DFT results

LaRuRh2B in No. 123 by r2SCAN meta-GGA => first-neighbor distance r(Rh–B) 2.12 Å, first-neighbor distance r(Ru–B) 2.14 Å, first-neighbor distance r(La–Ru) 3.00 Å
ZrNb3Ga2C2 in No. 156 by r2SCAN meta-GGA => first-neighbor distance r(Nb–C) 2.19 Å, first-neighbor distance r(Zr–C) 2.27 Å, first-neighbor distance r(Nb–Ga) 2.82 Å
RhPt2Zn4 in No. 139 by r2SCAN meta-GGA => first-neighbor distance r(Pt–Zn) 2.59 Å, first-neighbor distance r(Rh–Zn) 2.59 Å
VPd14Ag in P4/mmm by r2SCAN meta-GGA => first-neighbor distance r(V–Pd) 2.71 Å, minimum Pd–Pd interatomic distance 2.72 Å, first-neighbor distance r(Pd–Ag) 2.77 Å
Li2Cu2HfTe4 in C2/m by r2SCAN+rVV10 => first-neighbor distance r(Cu–Te) 2.61 Å, first-neighbor distance r(Li–Cu) 2.73 Å, first-neighbor distance r(Hf–Te) 2.89 Å
Ag5Au2Zn12 in No. 12 by r2SCAN meta-GGA => first-neighbor distance r(Au–Zn) 2.61 Å, minimum Zn–Zn interatomic distance 2.64 Å, first-neighbor distance r(Ag–Zn) 2.66 Å
La3Zn8Ga3 in No. 12 by r2SCAN meta-GGA => first-neighbor distance r(Zn–Ga) 2.51 Å, minimum Zn–Zn interatomic distance 2.53 Å, first-neighbor distance r(La–Zn) 3.13 Å
Tl3NpSn2Te6 in C2/m by r2SCAN+rVV10 => first-neighbor distance r(Np–Te) 3.05 Å, first-neighbor distance r(Sn–Te) 3.11 Å, first-neighbor distance r(Tl–Te) 3.38 Å
BaYAuSeS2 in No. 63 by r2SCAN+rVV10 => first-neighbor distance r(Au–S) 2.46 Å, first-neighbor distance r(Au–Se) 2.67 Å, first-neighbor distance r(Y–S) 2.81 Å, first-neighbor distance r(Ba–Se) 3.18 Å
Y2MgIrO6 in No. 146 by r2SCAN meta-GGA => first-neighbor distance r(Ir–O) 2.02 Å, first-neighbor distance r(Mg–O) 2.02 Å, first-neighbor distance r(Y–O) 2.23 Å
CuRu2O6 in No. 136 by r2SCAN+U => first-neighbor distance r(Ru–O) 1.89 Å, first-neighbor distance r(Cu–O) 1.95 Å
In2SeS2 in No. 164 by r2SCAN+rVV10 => first-neighbor distance r(In–S) 2.53 Å, first-neighbor distance r(In–Se) 2.91 Å